{"compound": "WSeTe", "system": "freestanding sheet, uniaxial ε = +1.5% along the shortest lattice translation", "method": "PBEsol", "remark": "doubtful", "IP [eV]": 5.3}
{"compound": "BSb", "system": "sheet", "method": "PBEsol", "IP [eV]": 4.6}
{"compound": "MnFeP2Se6", "system": "freestanding sheet, in the MnFeP2S6 lattice", "method": "optB86b-vdW", "IP [eV]": 4.6}
{"compound": "HfSn2S5Se", "system": "sheet, -1.2% biaxial strain in its plane", "method": "PBE0@PBE", "IP [eV]": 6.9}
{"compound": "Bi5SbS9", "system": "freestanding sheet, +1% in-plane biaxial strain", "method": "LAK", "IP [eV]": 6.5}
{"compound": "InTeI", "system": "freestanding sheet, +3% uniaxial strain along the shortest lattice vector, other dimensions fixed", "method": "RPBE", "IP [eV]": 6.1}
{"compound": "SnGeO4", "system": "sheet, +1.6% uniaxial strain along a shortest lattice vector", "method": "rSCAN", "IP [eV]": 8.8}
{"compound": "BiInSe2Te", "system": "freestanding sheet, -1% in-plane biaxial strain", "method": "revPBE+D3", "remark": "doubtful: the k-points may have missed a band edge, or a crossing of bands", "IP [eV]": 5.6}
{"compound": "Bi2SSeTe", "system": "freestanding sheet, +1.5% in-plane biaxial strain", "method": "PBE+D3", "remark": "doubtful", "IP [eV]": 6.2}
{"compound": "tungsten telluride (WTe2)", "system": "freestanding sheet, +2% in-plane biaxial strain", "method": "WC", "IP [eV]": 4.8}
{"compound": "germanium monosulfide (GeS)", "system": "freestanding sheet, in the GeSe lattice", "method": "r²SCAN", "IP [eV]": 5.5}
{"compound": "HfPtS2Te2", "system": "freestanding sheet, +2% in-plane uniaxial strain perpendicular to the shortest lattice vector", "method": "r²SCAN", "remark": "doubtful", "IP [eV]": 4.6}
{"compound": "MoS2", "system": "sheet, +2.4% biaxial strain in its plane", "method": "BLYP", "IP [eV]": 5.5}
{"compound": "Sb2S3", "system": "sheet", "method": "LDA", "IP [eV]": 5.6}
{"compound": "Ga3As2N", "system": "freestanding sheet", "method": "r²SCAN", "IP [eV]": 4.9}
{"compound": "Bi2ScIn3Sb2Te12", "system": "freestanding sheet, -1.5% in-plane biaxial strain", "method": "PBE", "remark": "doubtful", "IP [eV]": 5.1}
{"compound": "GeSb2Se4", "system": "freestanding sheet", "method": "HSE06", "remark": "doubtful: the step to a band edge, which was taken from another method's bands, may not hold here", "IP [eV]": 5.8}
{"compound": "germanium carbide (GeC)", "system": "freestanding sheet, +1.6% uniaxial strain along the shortest lattice vector, other dimensions fixed", "method": "PBEsol", "IP [eV]": 4.9}
{"compound": "indium monotelluride (InTe)", "system": "freestanding sheet, in the InSe lattice", "method": "HSE06@PBE", "IP [eV]": 5.4}
{"compound": "AuCuO4F2", "system": "freestanding sheet", "method": "HSE06", "IP [eV]": 8.1}
{"compound": "ordered As2Se1.5S1.5", "system": "freestanding sheet", "method": "r²SCAN", "remark": "doubtful", "IP [eV]": 5.9}
{"compound": "WMoS2Te2", "system": "sheet, +1.2% biaxial strain in its plane", "method": "r²SCAN", "IP [eV]": 5.3}
{"compound": "Sb2Te3", "system": "sheet", "method": "HSE06@PBE", "remark": "doubtful: the step to a band edge, which was taken from another method's bands, may not hold here", "IP [eV]": 5.0}
{"compound": "LaScGeI2", "system": "freestanding sheet, in the LaYGeI2 lattice", "method": "PBE", "remark": "doubtful", "IP [eV]": 4.9}
{"compound": "WMoO6", "system": "sheet", "method": "r²SCAN", "remark": "doubtful", "IP [eV]": 8.3}
{"compound": "MgY2H8", "system": "freestanding sheet", "method": "PBEsol", "IP [eV]": 6.7}
{"compound": "CaH4CdO4", "system": "freestanding sheet", "method": "optB88-vdW", "IP [eV]": 4.9}
{"compound": "ZrMoS4", "system": "freestanding sheet, +2% in-plane biaxial strain", "method": "PBE", "IP [eV]": 6.2}
{"compound": "Mo3SSe3Te2", "system": "freestanding sheet", "method": "revPBE", "remark": "doubtful", "IP [eV]": 5.1}
{"compound": "HfSn2SSe5", "system": "sheet", "method": "LDA", "IP [eV]": 6.0}
{"compound": "W3MoS7Te", "system": "freestanding sheet, +1.2% in-plane biaxial strain", "method": "HSE06@PBE", "remark": "doubtful", "IP [eV]": 5.4}
{"compound": "TlGaSe2", "system": "sheet", "method": "PBEsol", "remark": "doubtful", "IP [eV]": 5.2}